K4ThO4 (potassium thorium oxide) (space group C2/m) / SevenNet-l3i5+D3(BJ) (machine-learned potential) / lowest zone-center optical phonon frequency (negative if imaginary): 93.01 cm⁻¹
K3AsS4 (space group I-43m) / DFT (PBEsol) / effective mass of electrons: 0.72 m_0
BaSrAl2F10 (barium strontium aluminum fluoride) (space group C2), in the BaSrGa2F10 lattice / EV93 (remark: doubtful) / directional harmonic mean hole mass ⟨1/m_h*⟩⁻¹: 8.210 m_0
NpAlGa (space group P3m1) / HISS / total magnetic moment per atom: 1.40 Bohr magnetons per atom
CaPdGe (calcium palladium germanide) (space group P2_1/c), in the CaPdSi lattice / DFT (PBEsol) / mean density of states in a window of roughly ±0.4 eV centred on E_F: 0.409 states/eV per atom / arithmetic mean of the Voigt and Reuss shear moduli: 32.46 GPa / VRH-averaged elastic modulus E: 86.45 GPa / VRH Poisson's ratio: 0.332 / longitudinal acoustic velocity (polycrystalline average): 4.496 km s⁻¹ / transverse wave speed c_T in a polycrystalline solid: 2.257 km s⁻¹
Cd3MgO (cadmium magnesium oxide) (space group Pm-3m) / MACE-MPA-0 (machine-learned potential) / bulk modulus B_0: 172 GPa
LaCoH6 (lanthanum cobalt hydride) (space group R-3m) / TM (remark: doubtful) / directional harmonic mean hole mass ⟨1/m_h*⟩⁻¹: 4.970 m_0
AuAgO2 (gold silver oxide) (space group R-3m), in the ScAgO2 lattice / DFT (PBEsol) / mean density of states in a window of roughly ±0.2 eV centred on E_F: 0.787 states/eV per atom / average Fermi velocity: 2.381 10⁵ m/s